Computed values

1. TiCrMnAl [F-43m, cubic], (110) slab, 4.2 Å thick layer: PBEsol+DMFT max. long-lived d moment (PM state) 3.404 Bohr magnetons, instantaneous d-shell moment (maximum over sites) 3.691 Bohr magnetons
2. MgAcReO6 [P312, trigonal], (11-20) slab, 7.9 Å thick layer: r2SCAN ionization potential (IP) 6.59 eV
3. HfGe2 [C2/c, monoclinic], Zr_Hf, sublattice concentration 1/10: HSE06 energy of substitution -0.47 eV
4. Ba2Au4Zn3Ga [P-4m2, tetragonal]: HSE06 mean density of states in a window of roughly ±0.4 eV centred on E_F 0.397 states/eV per atom
5. Cs2Ni3S4 [Fmmm, orthorhombic], S_Ni[0] (site 2 of 2), 36-site supercell, all Δμ = 0 relative to the elemental phases: PBEsol E_f 1.93 eV
6. PtSbTe [P213, cubic], (001) slab, 13.1 Å thick layer: r2SCAN+SOC mean density of states in a window of roughly ±0.2 eV centred on E_F 0.310 states/eV per atom
7. MgAg2SnTeSe3 [Cm, monoclinic]: HSE06 ρ 5.176 g/cm3, mean nearest-neighbor separation 2.611 Å, a-axis lattice constant 8.652 Å, lattice parameter b 8.495 Å, cell parameter along the c axis 7.640 Å, β angle of the conventional unit cell 124.3 degrees
8. SrCaSn6 [R-3m], (0001) surface, 10.9 Å film: r2SCAN mean nearest-neighbor separation 3.144 Å, film thickness (nucleus to nucleus) 8.693 Å, smallest interatomic separation 3.027 Å
9. NpSeO5, Sc_Np in a sheet, sublattice concentration 1/4: PBEsol electron affinity 6.69 eV
10. NaCuF3 [Pnma, orthorhombic], (001) slab, 10.7 Å thick layer: PBEsol (remark: doubtful: two programs disagree under PBEsol) net magnetic moment μ 0.10 Bohr magnetons per atom
11. InGaZnO4 [R3m, rhombohedral], Hf_Zn, sublattice concentration 1/4: r2SCAN calculated largest eigenvalue gap in the neighborhood of the Fermi level 1.798 eV, calculated energy separation between the highest filled and lowest empty states 0.000 eV [expt.: undoped InGaZnO4 (R-3m): band gap = 3.5 eV (single crystal)]
12. CaIr2SiGe [P4/nmm, tetragonal], (100) slab, 6.2 Å thick layer: LDA (remark: doubtful: it includes the strain energy of another functional's geometry) specific surface energy 1.60 J m⁻²
13. Mg2Zn5O7 [C2/m, monoclinic], In_Zn (site 1 of 3), sublattice concentration 1/15: PET-OMat-S+D3(BJ) (machine-learned potential) energy of substitution 0.94 eV
14. Ba2LaRuO6 [P-1, triclinic], V_Ba[0], supercell size: 30 atoms: r2SCAN (remark: not the ground state) net μ_spin per cell 7 Bohr magnetons, maximum spin magnetic moment on a single atom 1.542 Bohr magnetons
15. BaIrAlO6 [P312, trigonal], Ba_i[0], 54-site supercell, all Δμ = 0 relative to the elemental phases: PBEsol (remark: doubtful) E_f -4.00 eV
16. RuIrNi2Al4 [R-3m, rhombohedral]: MACE-MPA-0 (machine-learned potential) (remark: without LO-TO splitting) highest-frequency Γ mode without LO–TO splitting 322 cm-1
17. Ta5Mo3 [Pmm2, orthorhombic], V_Mo[0] (next to 4 Mo and 4 Ta), supercell size: 32 atoms: r2SCAN+SOC mean density of states in a window of roughly ±0.4 eV centred on E_F 0.874 states/eV per atom
18. Cr2CuAgSbS6 [C2, monoclinic]: PBEsol+SOC net magnetic moment μ 0.45 Bohr magnetons per atom
19. CaMg5Ga2 [Immm], Cd substituting for Ga, 1 in 6: WC mean density of states in a window of roughly ±0.4 eV centred on E_F 0.351 states/eV per atom
20. RuFeAl2 [Fm-3m]: AM05 mean density of states in a window of roughly ±0.4 eV centred on E_F 1.002 states/eV per atom, electron spin polarization in an energy window around E_F -62.52 %, maximum spin magnetic moment on a single atom 1.138 Bohr magnetons
21. Ga6PAs5 [P31m], neutral Ga vacancy (site 3 of 3), 36-atom cell: LDA (remark: doubtful) net μ_spin per cell 0.185 Bohr magnetons, maximum spin magnetic moment on a single atom 0.055 Bohr magnetons
22. TaNb2Mo3 [Pmma, orthorhombic], Ta_Mo[0] (site 2 of 3), 24-site supercell, all Δμ = 0 relative to the elemental phases: r2SCAN E_f 0.07 eV
23. CdInGaO4 [Cm], N substituting for O (next to 2 Cd, 1 Ga and 1 In), 1 in 16: PBEsol net μ_spin per cell 1 Bohr magnetons, maximum spin magnetic moment on a single atom 0.517 Bohr magnetons
24. Sr2CuNi3Sb4 [C222, orthorhombic], Pt_Ni (5-fold site), sublattice concentration 1/9: HISS mean density of states in a window of roughly ±0.4 eV centred on E_F 0.350 states/eV per atom